## non-crystalline InGaZnO4, O vacancy (charge +1; the missing O was bonded to 3 In and 1 Zn; nearest metals Zn at 1.8 Å, In at 2.2 Å, In at 2.4 Å, In at 2.5 Å and Zn at 3.0 Å)
r²SCAN results
remark: not checked against measurements; a learned potential made the glass; this form is never the stable one in HSE06
RMS field spread σB of the whole In, Ga and H EPR hyperfine pattern about its center of gravity: 68.5 mT
standard deviation of the complete electron paramagnetic resonance line shape from hyperfine coupling to all indium, gallium and hydrogen nuclei but the single largest contributor: 15.9 mT
participation ratio P of the spin distribution (~170-atom cell, whole cell = 1): 0.069